Calculated properties

We ran LAK on r²SCAN geometries on an In atom (bonded to 6 O; 3.33 Å from the defect) at an O vacancy holding one H (charge -1; as H on metal; the missing O was bonded to 2 In and 2 Ga; nearest metals Ga at 1.6 Å, Ga at 1.7 Å, In at 2.5 Å, In at 2.9 Å and In at 3.5 Å) in amorphous In-Ga-Zn oxide (In:Ga:Zn = 3:2:1) (remark: such values missed their lab check, which had only other elements; a learned potential made the glass; metals trap two of the electrons, and in HSE06 such forms are almost never as stable as charge +1; includes a lasting rearrangement of the glass) and found that its ¹¹⁵In NQCC (C_Q) is 165 MHz.

When Hf on Mg's site in MgO (Fm-3m) (charge 0, spin 1, about C2h symmetry) is calculated with HSE06, the total hafnium spin population is 1.12 electrons, the total magnesium spin population is 0.29 electrons and the total oxygen spin population is 0.59 electrons.

We ran DD-PBE0 on HSE06 geometries on Be on Al's site next to C on N's site in wurtzite AlN (P63mc) (charge +1, spin 1/2, about Cs symmetry, nucleus: Al with 3 N at 1.85 to 1.91 Å and 1 C at 2.23 Å, 2.23 Å from the atom with the most spin, mean of 2 alike) (remark: this charge is never the stable one) and found that its aluminum-27 nuclear quadrupole coupling eQV_zz/h is 12.5 MHz and its atomic spin population (Voronoi partitioning) is 0.062 electrons.

When HfO2:Ce (Pca2₁, Ce on 12.5% of cation sites) (clamped to the polar phase's (001) plane at -2% biaxial strain, in its own lowest orientation, one quasi-random Hf28Ce4O64 cell) is calculated with r²SCAN+rVV10, the effective number of nearest neighbors of Ce is 6.7, the average length of bonds to Ce is 2.264 Å, the effective number of nearest neighbors of Hf is 6.7, the average length of bonds to Hf is 2.132 Å, the effective number of nearest neighbors of O is 3.4 and the average length of bonds to O is 2.143 Å.

When a Zn atom (neighbours O at 1.83, 1.86 and 1.97 Å; nearest metal Zn at 2.91 Å; 2.24 Å from the defect) at an O vacancy (charge +2; the missing O was bonded to 1 In and 3 Zn; nearest metals Zn at 2.2 Å, Zn at 2.4 Å, Zn at 2.4 Å, In at 2.6 Å and Zn at 3.1 Å) in amorphous InZnO_x (In/Zn = 1/3) is calculated with HSE06 ΔSCF on r²SCAN geometries (remark: not checked against measurements; a learned potential made the glass; without the cell's charged background, about 0.2 eV higher per unit of positive charge), the Zn 2p core-level binding energy shift relative to the Zn average in the defect-free film is 0.76 eV.

When an ordered monolayer of the alcohol C12H26O (R-OH → RO* + ½ H2, R = dodecyl) on bare Au(111) (3.92 molecules per nm², 2 per cell) is calculated with r²SCAN+rVV10 on rev-vdW-DF2 geometries (remark: this kind of calculation missed its lab check; such changes were mostly too negative; without the herringbone reconstruction), the ΔWF upon coating is -0.63 eV.

When a freestanding GeO2 thin film with (100) surfaces and 6 cation layers derived from the orthorhombic α-PbO2-type structure (Pbcn) (indexed on a 4.3 × 5.3 × 4.8 Å cell, with 1 HF taken up on each face per 25 Å² cell) is calculated with one-shot HSE06 on r²SCAN+rVV10 orbitals and geometries (remark: not checked against measurements; sensitive to the arrangement of H; the k-mesh can miss a band edge), the mean electron affinity χ of the two faces, referenced to the bulk conduction band minimum is 6.00 eV.

We ran r²SCAN on r²SCAN+rVV10 geometries on vanadium-doped 2H-MoSe2 (P63/mmc) at a doping level of 6.7×10²⁰ atoms/cm³ (4.17% Mo-site substitution) (bulk layered crystal, periodic array of neutral dopants, at the undoped r2SCAN+rVV10 lattice, no spin-orbit coupling) (remark: not checked against measurements) and found that its energy of the conduction valley at 0.25 of the way from K to H relative to the band edge in the undoped host is 0.179 eV, its shift on doping of the conduction valley located 0.25 of the way from K to H relative to the conduction band minimum is -0.023 eV, its depth of the valence valley at K below the valence band edge in the undoped host is 0.323 eV and its doped-minus-undoped depth of the valence valley at K below the valence band edge is -0.066 eV.

When the reaction Ru(cymene)* + O* → Ru(cyclo[C(C(CH3)2)CHCHC(CH3)CHCH])* + OH* on Ru(10-11) (cymene: p-cymene) is calculated with harmonic transition-state theory on r²SCAN+rVV10//rev-vdW-DF2 (remark: the same calculation in rev-vdW-DF2 missed its lab check on barriers; an adsorbate's ring lies on the surface, and has nearly left its metal; the barrier may be too low, as DFT didn't follow the whole path), the log10 of the site-normalized backward rate constant in s⁻¹ at unit coverages, 300 °C is -2.3.

When Mn at the Ru(0001)/Ti(0001) coincidence interface (one solute atom per 1.01 nm², matched at 16:13 surface cells, rotated by 13.9°, Ti strained by 2.2% and 2.2%) is calculated with r2SCAN (remark: not checked against measurements; an idealized interface, with no sites tried inside the Ti; the conductor would break within itself first), the free-surface segregation energy of a solute from a substitutional site in bulk Ru to the Ru fracture surface (negative if bound) is -0.72 eV.

We ran transition-state theory with Eckart tunneling on PW6B95-D3(BJ)//ωB97X-D3(BJ) on the protonolysis reaction BCl3(g) + CH3C(O)OH(g) → BCl2OC(CH3)(O)(g) + HCl(g) (remark: the same calculation in ωB97M-V missed its lab check on rates; overstated, as the saddle lies below the reactants) and found that its log₁₀ of the second-order rate constant (cm³ molecule⁻¹ s⁻¹) in the infinite-pressure limit at 100 °C is -13.1, its log₁₀ of the second-order rate constant (cm³ molecule⁻¹ s⁻¹) in the infinite-pressure limit at 200 °C is -13.4, its log₁₀ of the second-order rate constant (cm³ molecule⁻¹ s⁻¹) in the infinite-pressure limit at 300 °C is -13.6 and its log₁₀ of the second-order rate constant (cm³ molecule⁻¹ s⁻¹) in the infinite-pressure limit at 400 °C is -13.7.

We ran binary-encounter-Bethe (BEB) theory on G0W0 levels//ωB97X-D3(BJ) on gaseous SnH(NH2) (name: amidohydridotin) (remark: not checked against measurements) and found that its electron energy at the ionization cross section maximum is 58 eV.

When the reaction CH2OH* → CHOH* + H* on Ir(100) is calculated with harmonic transition-state theory on rev-vdW-DF2 (remark: this method missed its lab check on barriers; the saddle is mainly another motion than the bond's breaking), the decadic logarithm of the forward rate coefficient in s⁻¹ at 200 °C is 10.4, the decadic logarithm of the forward rate coefficient in s⁻¹ at 300 °C is 10.9, the decadic logarithm of the forward rate coefficient in s⁻¹ at 400 °C is 11.3 and the log10 of the site-normalized backward rate constant in s⁻¹ at unit coverages, 300 °C is 4.5.

When Ni(CH2CHCH2)2 on Al-terminated Ni2Al3(10-11) is calculated with r²SCAN+rVV10//rev-vdW-DF2 (remark: the same calculation in rev-vdW-DF2 missed its lab check on binding energies; some starts fell apart, so it may be short-lived), the ΔG of adsorption at 200 °C and a pressure of 10 Pa, harmonic adsorbate model is -2.18 eV, the ΔG of adsorption at 300 °C and a pressure of 10 Pa, harmonic adsorbate model is -1.91 eV and the ΔG of adsorption at 400 °C and a pressure of 10 Pa, harmonic adsorbate model is -1.66 eV.

When Zn2SnO4 (P4122) doped to 1.5×10²¹ cm⁻³ with Sb on the Sn sublattice (12.5% of sites) (periodic array of neutral dopants, at the undoped r2SCAN lattice, no spin-orbit coupling) is calculated with TASK on r²SCAN geometries (remark: not checked against measurements), the doping-induced valence band edge shift (aligned at the host cores) is -0.056 eV, the VBM spectral weight is 99 %, the projection of the VBM state onto Sb is 0.1 %, the CBM energy of the doped crystal relative to the pristine CBM, after alignment at the host cores is -0.214 eV, the CBM spectral weight is 97 % and the Sb-projected weight of the conduction-band edge is 7.4 %.

We ran rev-vdW-DF2//r²SCAN+rVV10 on the removal of one surface atom as SiCl4(g) on 4H-SiC(000-1) slab whose top C atoms each carry one H, after adsorbing 6.1 HCl per nm² (0.98 nm² cell) (remark: not checked against measurements; a rebuilt layer, which a real surface needn't reach; an upper bound; on the hexagonally stacked one of this polytype's two terraces) and found that its ΔE_removal at the most favorable site found, with any ligands drawn from the surface is 2.91 eV.

When a Cu-for-Cd substitution (CuCd) in zinc-blende cadmium telluride (F-43m) (in its lowest form at each charge) is calculated with HSE06 (remark: not checked against measurements), the change in defect formation energy at -1.5% volumetric strain under hydrostatic deformation, charge state -1, Fermi level at the VBM is -87 meV, the change in defect formation energy at +1.5% volumetric strain under hydrostatic deformation, charge state -1, Fermi level at the VBM is 82 meV, the formation energy shift for q = -1 at EF = EV under -2% in-plane biaxial strain on (001), energetically preferred orientation is -136 meV, the formation energy shift for q = -1 at EF = EV under +2% in-plane biaxial strain on (001), energetically preferred orientation is -13 meV, the change in defect formation energy at -1% strain under uniaxial stress along [110] for charge state -1, most favorable orientation, Fermi level at the VBM is -59 meV and the change in defect formation energy at +1% strain under uniaxial stress along [110] for charge state -1, most favorable orientation, Fermi level at the VBM is -4 meV.

When a Si interstitial (Si_i) in rhombohedral bismuth telluride (R-3m) (with the pure elements as reservoirs) is calculated with rev-vdW-DF2 with HSE06 band edges (remark: a lower state may be missing; not checked against measurements), the E_form (EF at midgap) is 1.39 eV and the energetically most favorable charge state, Fermi level halfway between VBM and CBM is 2 e.

We ran RPBE on rescaled r²SCAN geometries on an added nitrogen atom in amorphous Al60Ti40 (in one cell, at the most stable site, with nearby atoms Ti 1.98, Ti 2.00, Al 2.10, Ti 2.10, Ti 2.15, Ti 2.18 Å away, without zero-point energy) (remark: not checked against measurements; a learned potential made the glass) and found that its E_sol (most stable site, per atom, vs. N2 gas) is -2.38 eV.

When an Ir-for-Ga substitution (IrGa) in cubic gallium phosphide (net spin 3 μB at charge -1 and 2 μB at charge -2) is calculated with DD-r²SCAN (remark: the spin is unsure; such values missed their lab check), the PL FWHM (0 K, electron capture, initial charge -1) is 0.14 eV and the spectral width of the emission at T = 0 K (h⁺ capture, initial q = -2) is 0.15 eV.

When interstitial O (O_i) diffusion in cubic TiC (titanium carbide) (Fm-3m) (at rest O takes a site of C and pushes that atom out, under 1 bar of O2, as if the solution stayed dilute and no compound formed) is calculated with PBEsol + harmonic transition-state theory on rescaled r²SCAN geometries and vibrations (remark: not checked against measurements; a lower path may have been missed; beyond the dilute limit, so only a formal value), the log₁₀ of the permeability Φ (atoms m⁻¹ s⁻¹) at 100 °C is -23.5, the log₁₀ of the permeability Φ (atoms m⁻¹ s⁻¹) at 400 °C is -5.3 and the log₁₀ of the permeability Φ (atoms m⁻¹ s⁻¹) at 800 °C is 3.2.

We ran r2SCAN on an In atom (bonded to 6 O; 3.75 Å from the defect) at interstitial H (charge -1; as H on metal; nearest metals In at 1.9 Å, In at 2.7 Å, In at 2.9 Å, In at 3.1 Å and In at 3.2 Å) in In2O3 in the amorphous state (remark: such values missed their lab check, which had only other elements; a learned potential made the glass; usually not the lowest form at this charge) and found that its ¹¹⁵In NQCC (C_Q) is 127 MHz and its asymmetry parameter of the nuclear quadrupole interaction is 0.64.

When the reaction Cu(hfac)(cod)* → Cu(cyclo[CCH2CH2CHCHCH2CH2CH])(hfac)* + H* on Al-terminated θ-CuAl2(001) precovered with 15.9 Al per nm² (1.83 nm² cell, cod: 1,5-cyclooctadiene, hfac: hexafluoroacetylacetonate) is calculated with optB88-vdW//rev-vdW-DF2 (remark: the same calculation in rev-vdW-DF2 missed its lab check on clean surfaces' barriers; the surface itself rearranges), the activation energy (Ea) relative to the adsorbed reactant state is 1.67 eV and the apparent activation barrier, referenced to the gas-phase reactant is -1.59 eV.

When molybdenum thermal ALD on the Mo(111) surface by alternating MoOCl4 and SiH4 pulses (doses: 10 Pa for 2 s then 100 Pa for 10 s, with 5 s purges) is calculated with a mean-field microkinetic model on RPBE//rev-vdW-DF2 (worse than guessing on published processes) (remark: this model missed its lab check; some by-products' volatility is assumed; no growth of Mo, with solid MoSi2 favoured; that may be false, as this functional puts deposition too far uphill), the net growth per cycle (GPC) of Mo at 100 °C is 0.00 atoms/nm².

We ran HSE06-D3(BJ)//r²SCAN+rVV10 on the ligand transfer Cl* + Hdmae → dmae* + HCl (dmae = 2-dimethylaminoethoxide), which hands dmae to a top Cu atom (originally bonded to 3 Cl) on CuCl(110) (1.60 nm² cell) (remark: r2SCAN+rVV10 missed its lab check on barriers; a bond has opened before the start, over an unknown barrier; a lower path may exist; other bonds change too; the product has a lower form; the saddle may be that of another motion; the whole slab distorted, so it may not be the real surface) and found that its Ea,overall (largest rise from any state to a later one, incl. desorption) is 2.49 eV.

When a C atom (bonded to 3 C and Ru; C-C 1.43 to 1.52 Å, C-Ru 2.23 Å) of intact adsorbed (2,4-dimethylpentadienyl)(ethylcyclopentadienyl)ruthenium on bare RuAl(110) (coverage 1.00 per nm²) is calculated with PBEsol ΔSCF on r²SCAN+rVV10 geometries (remark: not checked against measurements; partly dissociated, with a bond stretched by over 18%), the core-level C 1s binding-energy shift (relative to C bonded to 3 C and Ru in gaseous Ru(EtCp)(dmpd), 1.43, 1.43, 1.50 and 2.15 Å from its heavy neighbours, after adding the adsorbate-free surface's work function) is -1.09 eV.

When a C-vacancy complex (CGe–VGe) in alpha-germanium (at the measured lattice, charge -2, spin 1, about Cs symmetry, nucleus: Ge with 4 Ge at 2.46 to 2.49 Å, 7.11 Å from the atom with the most spin, mean of 2 alike) is calculated with r²SCAN on HSE06 geometries (remark: the isotropic part lacks core polarization), the ⁷³Ge Fermi contact hyperfine interaction is -5.42 MHz and the anisotropic ⁷³Ge hyperfine coupling constant b (A∥ = a + 2b) is -1.12 MHz.

When the TS‡ of the gas-phase silylation SiH4 + Sn(N(CH3)2)4 → HN(CH3)2 + Sn(N(CH3)2)3(SiH3) (singlet path) is calculated with ωB97X-D3(BJ), the modulus of the imaginary frequency ω‡ is 192 cm^-1 and the Hirshfeld partial charge summed over the first reactant's atoms is 0.39 e.

We ran r2SCAN on an In atom (bonded to 5 O; 2.68 Å from the defect) at an O vacancy holding two H (charge 0; as one H on metal and a hydroxyl; the missing O was bonded to 3 In; nearest metals In at 2.0 Å, In at 2.2 Å, In at 2.3 Å, Zn at 3.0 Å and In at 3.2 Å) in InGaZnO4 in the amorphous state (remark: such values missed their lab check, which had only other elements; a learned potential made the glass; includes a lasting rearrangement of the glass) and found that its ¹¹⁵In NQCC (C_Q) is 411 MHz and its asymmetry parameter of the nuclear quadrupole interaction is 0.24.

We ran harmonic transition-state theory on r²SCAN+rVV10//rev-vdW-DF2 on the reaction Si3H8* → SiH3SiHSiH3* + H* on Si-terminated NbSi2(10-12) precovered with 7.8 CH3 per nm² (1.53 nm² cell) (remark: the same calculation in rev-vdW-DF2 missed its lab check on clean surfaces' barriers; the surface itself rearranges; it may split as it lands; the barrier may be too high, as the path starts above the reactants' lowest state; the layer rearranges into a higher form than its reference, and a lower one may exist; may include a further rebuilding of the surface) and found that its decadic logarithm of the forward rate coefficient in s⁻¹ at 200 °C is -5.4, its decadic logarithm of the forward rate coefficient in s⁻¹ at 300 °C is -2.7 and its decadic logarithm of the forward rate coefficient in s⁻¹ at 400 °C is -0.8.

We ran PBEsol on amorphous-phase VSi2 (melt-quenched, begun with parallel moments) (remark: not fully relaxed; a learned potential made the glass) and found that its mass per unit volume is 4.35 g/cm³ and its volume change from the P6222 crystal with as many atoms (uncertain by 0.5 points or more) is 9.3 %.

We ran PBEsol on HSE06 geometries on a vanadium-for-Ga substitution in beta-gallium oxide (charge +1, spin 1/2, on the Ga site with 6 O at a mean 2.00 Å, about Cs symmetry, nucleus: V with 6 O at 1.87 to 2.07 Å, part of the defect and with the most spin) (remark: not checked against measurements) and found that its ⁵¹V quadrupolar coupling constant is -6.20 MHz.